rev-vdW-DF2 gives CH$_2$CCCCH$_2$* → CH$_2$CC* + CH$_2$C* on the Sc/Si-terminated ScSi(010) surface (lattice parameters c < a < b) (remark: not checked against measurements) a reaction energy with each species adsorbed separately of 0.34 eV.
rev-vdW-DF2 gives decomposition of adsorbed CH$_3$C(CH$_2$)NC(CH$_2$)N to adsorbed CH$_3$CCH$_2$ and adsorbed CH$_2$C(N)N on Ni/Si-terminated NiSi(111) (remark: not checked against measurements) a reaction energy with each species adsorbed separately of -0.71 eV.